Calculated properties

BaPt₄In (space group F4̄3m, no. 216), Eu incorporated on the Ba sublattice, 1 of 4 replaced; PBEsol+SOC; average DOS within approximately ±0.4 eV of the Fermi level 0.643 states/eV per atom; net spin magnetisation per cell 6.444 Bohr magnetons; largest local magnetic moment (spin contribution) 6.324 Bohr magnetons; highest atom-resolved orbital moment mL in absolute value 0.672 Bohr magnetons
(112̄0) SrRuGe₃ surface (space group P6₃/mmc, no. 194), 9.2-Å-thick slab; DFT-r2SCAN; average DOS within approximately ±0.4 eV of the Fermi level 0.538 states/eV per atom
WFe₄Al (space group F4̄3m, no. 216), Sn incorporated on the Al sublattice, 1 of 4 replaced; DFT-PBEsol; average DOS within approximately ±0.4 eV of the Fermi level 1.004 states/eV per atom; spin polarization near EF -14.11 %; largest local magnetic moment (spin contribution) 1.578 Bohr magnetons
LaAuGe (space group P6₃/mmc, no. 194); HSE12s; average DOS within approximately ±0.4 eV of the Fermi level 0.408 states/eV per atom
Pt₇Cu (space group Fm3̄m, no. 225), Na incorporated on the Cu sublattice, 1 of 4 replaced; DFT-r2SCAN; average DOS within approximately ±0.4 eV of the Fermi level 1.092 states/eV per atom
ordered LaPdAl₁.₅Ga₀.₅Ge (space group C2, no. 5); mBEEF; average DOS within approximately ±0.4 eV of the Fermi level 0.252 states/eV per atom
Co20Al3B6 (space group Fm-3m), Se substituting for B, 1 in 6; DFT-HSE06; average DOS within approximately ±0.4 eV of the Fermi level 0.245 states/eV per atom; spin polarization near EF -29.84 %; largest local magnetic moment (spin contribution) 1.947 Bohr magnetons
Pt₂AuTe₃ (space group P3̄m1, no. 164); DFT-PBEsol; average DOS within approximately ±0.4 eV of the Fermi level 0.396 states/eV per atom
Fe₁₃Si₃ (space group Pm3̄m, no. 221); DFT-r2SCAN; average DOS within approximately ±0.4 eV of the Fermi level 0.698 states/eV per atom; spin polarization near EF -37.99 %; largest local magnetic moment (spin contribution) 2.705 Bohr magnetons
W2Mo4NbCrC8 (space group Cm); DFT-PBEsol; average DOS within approximately ±0.4 eV of the Fermi level 0.322 states/eV per atom; ΔH_mix relative to WMo₂CrC₄ (Imm2) and WMo₂NbC₄ (Imm2) 4.748 meV/atom
Ca₆Pd₂Ge (space group P31m, no. 157), neutral Pd-site vacancy, supercell size: 27 atoms; DFT-r2SCAN; average DOS within approximately ±0.4 eV of the Fermi level 0.570 states/eV per atom
CdBi2 (space group I4122); r2SCAN+SOC (remark: doubtful); average DOS within approximately ±0.4 eV of the Fermi level 0.212 states/eV per atom
YAl4Sn (space group F-43m), neutral Sn vacancy, 48-atom cell; DFT-PBEsol; average DOS within approximately ±0.4 eV of the Fermi level 0.618 states/eV per atom
HfNi6Sn (space group P4/mmm); rev-vdW-DF2 (remark: doubtful: the average over energy may be far from the value at the Fermi level itself, and can even change the other way); average DOS within approximately ±0.4 eV of the Fermi level 0.572 states/eV per atom
ScPd₆Sb (space group P4/mmm, no. 123); DFT-r2SCAN; average DOS within approximately ±0.4 eV of the Fermi level 0.397 states/eV per atom
hafnium dodecaboride (space group Fm3̄m, no. 225); r2SCAN+rVV10+SOC; average DOS within approximately ±0.4 eV of the Fermi level 0.093 states/eV per atom